DFT results

Compound & Space group & Case & Theory & Remark & Result \\
\hline
FeKF$_{6}$ & R$\bar{3}$ & - & DFT-PBEsol & doubtful & m$_{h}$* (harmonic average over directions) 4.816 m0 \\
PtPdSe$_{2}$O$_{6}$ & P$\bar{1}$ & - & rev-vdW-DF2 & - & m$_{h}$* (harmonic average over directions) 2.416 m0 \\
C$_{18}$H$_{15}$BrF$_{3}$NO & P1 & - & DFT (LDA) & - & m$_{h}$* (harmonic average over directions) 2.851 m0 \\
Ruddlesden-Popper strontium orthotitanate & - & +3% shear deformation between [110] and [001] & SOGGA11 & doubtful & m$_{h}$* (harmonic average over directions) 1.820 m0 \\
manganese pyrovanadate & C2/c & - & DFT-r2SCAN & doubtful & m$_{h}$* (harmonic average over directions) 1.151 m0 \\
CaSrRb$_{2}$AsP & Pm & -1.5% uniaxial strain parallel to [100] & r2SCAN+D3(BJ) & - & m$_{h}$* (harmonic average over directions) 1.072 m0 \\
SnScBaF & P4/nmm & - & GLLB-SC & doubtful & m$_{h}$* (harmonic average over directions) 2.288 m0 \\
alpha-silver gallium oxide & R$\bar{3}$m & -0.8% uniaxial strain parallel to [0001] & DFT-PBEsol & doubtful & m$_{h}$* (harmonic average over directions) 0.647 m0 \\
silver cyanide & R3m & +1% equibiaxial strain in (11$\bar{2}$0) & GLLB-SC & - & m$_{h}$* (harmonic average over directions) 1.865 m0 \\
C$_{6}$H$_{8}$N$_{2}$O$_{2}$ & P2$_{1}$/c & - & r2SCAN+D3(BJ) & - & m$_{h}$* (harmonic average over directions) 2.805 m0 \\
Mo$_{2}$S$_{2}$SeTe & P3m1 & -2% equibiaxial strain in (0001) & rev-vdW-DF2 & - & m$_{h}$* (harmonic average over directions) 1.387 m0; E(ε) − E(0) 12.12 meV/atom; average in-plane stress (σ$_{xx}$ + σ$_{yy}$)/2 (tensile > 0) -4.835 GPa \\
Ag$_{2}$BaSiO$_{3}$Se & Cmm2 & -2% equibiaxial strain in (100) & DFT-r2SCAN & doubtful & m$_{h}$* (harmonic average over directions) 1.570 m0 \\